{"compound": "cubic O3Y2", "system": "zinc at the yttrium position (ZnY), charge +2, spin 3/2, on the Y site with 6 O at a mean 2.28 Å, about C3 symmetry, nucleus: Zn with 3 O at 1.94 Å, part of the defect, 2.91 Å from the atom with the most spin", "method": "r²SCAN on HSE06 geometries", "remark": "a lower, rearranged state exists; the ground state is unsure", "quadrupole coupling eQVzz/h of ⁶⁷Zn [MHz]": 58.8, "net spin on the atom (in its Voronoi cell) [electrons]": -0.004}
{"compound": "w-AlN", "system": "zinc–hafnium defect pair (ZnAl–HfAl), charge -1, spin 1/2, about Cs symmetry, nucleus: Zn with 4 N at 2.00 to 2.05 Å, part of the defect, 3.05 Å from the atom with the most spin", "method": "DD-PBE0 on HSE06 geometries", "remark": "the sign means little, as η is near 1", "quadrupole coupling eQVzz/h of ⁶⁷Zn [MHz]": -8.04}